| crystal | system | theory | remark | result |
|---|---|---|---|---|
| InSb (space group F-43m) doped with 2.3×10²⁰ cm⁻³ Sn occupying 1.56% of the In sublattice | periodically arranged neutral impurities, cell dimensions from r2SCAN+rVV10 for the undoped crystal, no spin-orbit interaction | LAK on r2SCAN geometries | the same calculation in HSE06 missed its lab check | rise of the absorption edge (undoped host with as many electrons in rigid bands) 0.809 eV; optical effective mass (undoped host with as many electrons in rigid bands) 0.165 m_e; unscreened plasma energy (undoped host with as many electrons in rigid bands) 1.37 eV |
| cubic ZnS (F-43m) with Br/(Br+S) = 6.25% (1.6×10²¹ cm⁻³) | periodically doped with neutral impurities, r2SCAN cell parameters from before doping, excluding SOC | LAK on r2SCAN geometries | the same calculation in HSE06 missed its lab check; the sampled k-points may miss some valleys | rise of the absorption edge (undoped host with as many electrons in jellium) 1.224 eV; optical effective mass (undoped host with as many electrons in jellium) 0.520 m_e; unscreened plasma energy (undoped host with as many electrons in jellium) 2.06 eV |
| In2O3 (Ia-3) with Pb on 1.56% of the In sites (4.8×10²⁰ cm⁻³) | periodic array of neutral dopants, site beside 6 O, at the undoped r2SCAN lattice, site symmetry 2, no spin-orbit coupling | r2SCAN | the same calculation in HSE06 missed its lab check; another form is close in energy, and other methods may prefer it | rise of the absorption edge (undoped host with as many electrons in rigid bands) 0.854 eV; optical effective mass (undoped host with as many electrons in rigid bands) 0.329 m_e; unscreened plasma energy (undoped host with as many electrons in rigid bands) 1.41 eV |
| substitutionally In-doped w-CdS (P6₃mc), In_Cd at 1.39% site fraction of the Cd sublattice, 2.8×10²⁰ cm⁻³ | periodically arranged neutral impurities, cell dimensions from r2SCAN+rVV10 for the undoped crystal, no spin-orbit interaction | LAK on r2SCAN geometries | the same calculation in HSE06 missed its lab check | rise of the absorption edge (undoped host with as many electrons in rigid bands) 0.715 eV; optical effective mass (undoped host with as many electrons in rigid bands) 0.317 m_e; unscreened plasma energy (undoped host with as many electrons in rigid bands) 1.10 eV |